We ran GGA-PBE on Au6CTe (P-6m2) and found that its E_f is 0.8 eV per atom.